Compound & System & Theory & Remark & Result \\
\hline
polar Pca2_1 ZrO2(001) slab between the (110) faces of two tungsten electrodes shorted together & 8 cation planes thick, bcc W strained to fit the film, abrupt single-domain model, polarization counted from cubic fluorite, with 1/2 O removed and 1/2 N added for each outermost cation at its top interface, polarized away from the top interface & PBEsol with a finer k-mesh on r2SCAN+rVV10 geometries & the same calculation in HSE06 missed its lab check & electron injection barrier at the electrode from which the polarization points away 1.22 eV; n-type Schottky barrier with polarisation pointing towards the interface 1.63 eV; hole injection barrier at the electrode from which the polarization points away 2.63 eV; EF − EV at the interface that the polarisation points towards 2.21 eV \\
ferroelectric o-phase (Pca21) Hf0.5Zr0.5O2 (001) layer between two grounded O-terminated IrO2 (100) contacts & 8 cation planes thick, ordered alloy, rutile IrO2 strained to fit the film, abrupt single-domain model, polarization counted from cubic fluorite, with 1/2 O removed and 1/2 F added for each outermost cation at its top interface, polarized away from the top interface & HSE06 band edges on the r2SCAN+rVV10 line-up & this method missed its lab check & electron injection barrier at the electrode from which the polarization points away 3.27 eV; n-type Schottky barrier with polarisation pointing towards the interface 2.02 eV; hole injection barrier at the electrode from which the polarization points away 2.47 eV; EF − EV at the interface that the polarisation points towards 3.72 eV \\
short-circuited V(001)/KNbO3(001)/V(001) capacitor with a tetragonal P4mm film & 17 cation planes thick, ending in KO, bcc V strained to fit the film, started as one domain, polarity named as it started & spin-polarized r2SCAN+rVV10 on geometries relaxed without spin & the same calculation in HSE06 missed its lab check; the electrode is strained by up to 5.8%; the film split into two opposed domains, so its polarization and field are only means; sensitive to the k-mesh; carriers spilled into the film in r2SCAN+rVV10, so barriers and fields reflect a pinned band edge, not the interface; rough, as the potential in the film isn't linear & electron injection barrier at the electrode from which the polarization points away -0.46 eV; n-type Schottky barrier with polarisation pointing towards the interface -0.44 eV; hole injection barrier at the electrode from which the polarization points away 2.41 eV; EF − EV at the interface that the polarisation points towards 2.39 eV \\
short-circuited thin-film capacitor of (001)-oriented P4mm KNbO3 contacted by the SrO planes of two SrMoO3(001) electrodes & 17 cation planes thick, ending in NbO2, cubic perovskite SrMoO3 strained to fit the film, started as one domain, polarity named as it started & TASK on r2SCAN+rVV10 geometries & the same calculation in HSE06 missed its lab check; the film split into two opposed domains, so its polarization and field are only means; sensitive to the k-mesh; carriers spilled into the film in r2SCAN+rVV10, so barriers and fields reflect a pinned band edge, not the interface; rough, as the potential in the film isn't linear & electron injection barrier at the electrode from which the polarization points away -0.36 eV; n-type Schottky barrier with polarisation pointing towards the interface -0.35 eV; hole injection barrier at the electrode from which the polarization points away 2.78 eV; EF − EV at the interface that the polarisation points towards 2.76 eV \\
short-circuited RhAl(001)/Zn0.67Mg0.33O(0001)/RhAl(001) capacitor with a wurtzite film and Rh-terminated electrodes & abrupt-interface single-domain slab with 8 cation planes, minority cations forming ordered zigzag chains, film lattice imposed in plane on CsCl-type RhAl & HSE06 band edges on the r2SCAN+rVV10 line-up & this method missed its lab check; the electrode is strained by up to 5.8% & electron injection barrier at the electrode from which the polarization points away 0.70 eV; n-type Schottky barrier with polarisation pointing towards the interface 0.92 eV; hole injection barrier at the electrode from which the polarization points away 2.76 eV; EF − EV at the interface that the polarisation points towards 2.53 eV \\
shorted capacitor of wurtzite Al0.67Sc0.33N (0001) on Pt(111) and under Nb-ended NbN(111) & 8 cation planes thick, ordered alloy with zigzag chains of the rarer cation, fcc Pt and rock-salt NbN strained to fit the film, abrupt single-domain model, polarized toward the top interface & LDA on r2SCAN+rVV10 geometries & the same calculation in HSE06 missed its lab check; the top electrode is strained by up to 5.0%; a band edge is near the Fermi level in r2SCAN+rVV10, so carriers may spill into the film & electron injection barrier at the electrode from which the polarization points away 1.27 eV; n-type Schottky barrier with polarisation pointing towards the interface 0.03 eV; hole injection barrier at the electrode from which the polarization points away 1.10 eV; EF − EV at the interface that the polarisation points towards 2.34 eV \\
short-circuited TiN(111)/Al0.67Sc0.33N(0001)/TiN(111) capacitor with a wurtzite film and Ti-terminated electrodes & 8 cation planes thick, ordered alloy with zigzag chains of the rarer cation, rock-salt TiN strained to fit the film, abrupt single-domain model, with Hf in place of all the outermost cations at its top interface, polarized away from the top interface & RPBE on r2SCAN+rVV10 geometries & the same calculation in HSE06 missed its lab check; the electrode is strained by up to 5.6% & electron injection barrier at the electrode from which the polarization points away 0.65 eV; n-type Schottky barrier with polarisation pointing towards the interface 1.66 eV; hole injection barrier at the electrode from which the polarization points away 2.43 eV; EF − EV at the interface that the polarisation points towards 1.42 eV \\
polar Pca2_1 Hf0.5Zr0.5O2(001) slab between the (110) faces of two molybdenum electrodes shorted together & 8 cation planes thick, ordered alloy, bcc Mo strained to fit the film, abrupt single-domain model, polarization counted from cubic fluorite, with 1/2 O removed for each outermost cation at its top interface, polarized toward the top interface & PBEsol with a finer k-mesh on r2SCAN+rVV10 geometries & the same calculation in HSE06 missed its lab check & n-type Schottky barrier with polarisation pointing towards the interface 0.87 eV \\
shorted wurtzite-Al0.67Sc0.33N (0001) capacitor with Mo(110) as the lower and Al(111) as the upper electrode & 8 cation planes thick, ordered alloy with zigzag chains of the rarer cation, bcc Mo and fcc Al strained to fit the film, abrupt single-domain model, polarized toward the top interface & RPBE on r2SCAN+rVV10 geometries & the same calculation in HSE06 missed its lab check & electron injection barrier at the electrode from which the polarization points away 0.88 eV; n-type Schottky barrier with polarisation pointing towards the interface 0.95 eV; hole injection barrier at the electrode from which the polarization points away 2.08 eV; EF − EV at the interface that the polarisation points towards 2.01 eV \\
a shorted capacitor of wurtzite Al0.67Sc0.33N (0001) between Pt(111) electrodes & 8 cation planes thick, ordered alloy with zigzag chains of the rarer cation, fcc Pt strained to fit the film, abrupt single-domain model, with Hf in place of all the outermost cations at its top interface, polarized toward the top interface & LDA on r2SCAN+rVV10 geometries & the same calculation in HSE06 missed its lab check & electron injection barrier at the electrode from which the polarization points away 1.26 eV; n-type Schottky barrier with polarisation pointing towards the interface 0.70 eV; hole injection barrier at the electrode from which the polarization points away 1.24 eV; EF − EV at the interface that the polarisation points towards 1.79 eV \\
FE Hf0.5Zr0.5O2(001) (Pca2_1) between Si-terminated CoSi2(001) plates with no voltage across them & 8 cation planes thick, ordered alloy, fluorite-type CoSi2 strained to fit the film, abrupt single-domain model, polarization counted from cubic fluorite, with 1/2 O removed for each outermost cation at its top interface, polarized toward the top interface & HSE06 band edges on the r2SCAN+rVV10 line-up & this method missed its lab check; the electrode is strained by up to 5.1% & electron injection barrier at the electrode from which the polarization points away 1.93 eV; n-type Schottky barrier with polarisation pointing towards the interface 1.73 eV; hole injection barrier at the electrode from which the polarization points away 3.82 eV; EF − EV at the interface that the polarisation points towards 4.02 eV \\
ferroelectric o-phase (Pca21) HfO2 (001) layer between two grounded Ti-terminated TiN (111) contacts & 10 cation layers, rock-salt TiN strained to match the film, abrupt interfaces, single domain, polarization referenced to cubic fluorite & PBEsol with a finer k-mesh on r2SCAN+rVV10 geometries & the same calculation in HSE06 missed its lab check & electron injection barrier at the electrode from which the polarization points away 1.00 eV; n-type Schottky barrier with polarisation pointing towards the interface 1.09 eV; hole injection barrier at the electrode from which the polarization points away 3.38 eV; EF − EV at the interface that the polarisation points towards 3.30 eV \\
ferroelectric orthorhombic (Pca2_1) Hf0.5Zr0.5O2(001) sandwiched between short-circuited Rh(001) electrodes & 8 cation planes in the ordered alloy film, lattice mismatch taken up by straining the fcc rhodium, sharp-interface monodomain model, polarization relative to the cubic fluorite parent & LDA on r2SCAN+rVV10 geometries & the same calculation in HSE06 missed its lab check; the electrode is strained by up to 6.2%; an electrode reconstructed & electron injection barrier at the electrode from which the polarization points away 1.81 eV; n-type Schottky barrier with polarisation pointing towards the interface 2.46 eV; hole injection barrier at the electrode from which the polarization points away 2.18 eV; EF − EV at the interface that the polarisation points towards 1.53 eV \\
a shorted capacitor of tetragonal (P4mm) PbTiO3 (001) on SrO-ended SrRuO3(001) and under SrO-ended SrVO3(001) & 17 cation planes thick, ending in TiO2, cubic perovskite SrRuO3 and cubic perovskite SrVO3 strained to fit the film, abrupt single-domain model, polarized away from the top interface, reached by spontaneous reversal from the opposite polarity & PBEsol on r2SCAN+rVV10 geometries & the same calculation in HSE06 missed its lab check; carriers spilled into the film in r2SCAN+rVV10, so barriers and fields reflect a pinned band edge, not the interface & electron injection barrier at the electrode from which the polarization points away 0.79 eV; n-type Schottky barrier with polarisation pointing towards the interface -0.26 eV; hole injection barrier at the electrode from which the polarization points away 0.82 eV; EF − EV at the interface that the polarisation points towards 1.87 eV \\